Computed values

Li6NiZn2Si3 (lithium nickel zinc silicide) (Imm2); r2SCAN, for the best-conducting or the mean polarisation; energy of the lowest-lying plasmon mode for the most conducting or the mean polarization: 1.80 eV
Ga-Al-Sn compound Ga4Al6Sn (I4/mmm); r2SCAN, for the best-conducting or the mean polarisation; energy of the lowest-lying plasmon mode for the most conducting or the mean polarization: 14.93 eV
Ca-Mg-Tl compound Ca2MgTl3 (P-3m1); r2SCAN, for the best-conducting or the mean polarisation; energy of the lowest-lying plasmon mode for the most conducting or the mean polarization: 10.68 eV
LiSnSb (lithium tin antimonide) (F-43m), wavelength: 250, thickness: 10; PBEsol, for the best-conducting or the mean polarisation; energy of the lowest-lying plasmon mode for the most conducting or the mean polarization: 4.32 eV
Pd3Si (palladium silicide) (R-3c), wavelength: 633, thickness: 10; PBEsol, for the best-conducting or the mean polarisation; energy of the lowest-lying plasmon mode for the most conducting or the mean polarization: 15.55 eV
Ca-Y-Pd compound CaYPd (Pnma), wavelength: 633, thickness: 10; PBE, for the best-conducting or the mean polarisation; energy of the lowest-lying plasmon mode for the most conducting or the mean polarization: 10.61 eV
K2Zn (Pnma); r2SCAN+rVV10, for the best-conducting or the mean polarisation; energy of the lowest-lying plasmon mode for the most conducting or the mean polarization: 4.82 eV
Y2InSi2 (P4/mbm); r2SCAN, for the best-conducting or the mean polarisation; energy of the lowest-lying plasmon mode for the most conducting or the mean polarization: 14.53 eV
Pt3Sb2 (platinum antimonide) (Ibam); r2SCAN, for the best-conducting or the mean polarisation; energy of the lowest-lying plasmon mode for the most conducting or the mean polarization: 16.48 eV
Mg-Cu-Zn compound Mg2CuZn3 (P63/mmc); r2SCAN, for the best-conducting or the mean polarisation; energy of the lowest-lying plasmon mode for the most conducting or the mean polarization: 12.43 eV
BaZn2Al2 (I4/mmm); r2SCAN, for the best-conducting or the mean polarisation; energy of the lowest-lying plasmon mode for the most conducting or the mean polarization: 11.24 eV
BaGe3 (barium germanide) (P63/mmc); r2SCAN, for the best-conducting or the mean polarisation; energy of the lowest-lying plasmon mode for the most conducting or the mean polarization: 11.86 eV
YGaO (yttrium gallium oxide) (P4/nmm); r2SCAN+rVV10, for the best-conducting or the mean polarisation; energy of the lowest-lying plasmon mode for the most conducting or the mean polarization: 4.66 eV
NpTc3C (neptunium technetium carbide) (Pm-3m); r2SCAN, for the best-conducting or the mean polarisation (remark: above a zero of ε1 at 1.49 eV that is too damped to count); energy of the lowest-lying plasmon mode for the most conducting or the mean polarization: 12.84 eV
Pd-In-Ga compound Pd5In4Ga (P4/mmm); r2SCAN, for the best-conducting or the mean polarisation (remark: above a zero of ε1 at 3.79 eV that is too damped to count); energy of the lowest-lying plasmon mode for the most conducting or the mean polarization: 12.77 eV
SrCaPd (Pnma), wavelength: 633, thickness: 10; PBE, for the best-conducting or the mean polarisation; energy of the lowest-lying plasmon mode for the most conducting or the mean polarization: 8.53 eV